First-principles data

Within r2SCAN+rVV10, In4RbIBr4 in P4 is found to have a computed energy gap of 1.90 eV. CdHg2Cl4 in C2/m was studied in HSE06+D3, where its computed energy gap equals 3.80 eV. Within G0W0 with spin-orbit coupling, HgCrO4 in Pmn21 is found to have a computed energy gap of 3.58 eV. Ba2OI2 in Ibam was studied in HSE06, where its computed energy gap equals 4.13 eV. Within DD-r2SCANH, HoO(IO3) in Pca21 (remark: 4f levels left out) is found to have a computed energy gap of 4.78 eV. Y2MgZnSn2 in Immm was studied in r2SCAN, where its computed energy gap equals 0.00 eV. Within HSE06, RuBa2H6 in Fm-3m is found to have a computed energy gap of 3.20 eV. FeTlF4 in P4/mmm was studied in HSE06, where its computed energy gap equals 4.56 eV. Within optB86b-vdW, RhSeBr in P63mc is found to have a computed energy gap of 0.88 eV. CaRb2H4 in I4/mmm was studied in HSE06, where its computed energy gap equals 4.43 eV. Within r2SCAN+rVV10, Zr2SI2 in R-3m is found to have a computed energy gap of 0.00 eV. Within GW (G0W0 from r2SCAN), TiLiNaS3 in Cm is found to have a computed energy gap of 2.56 eV.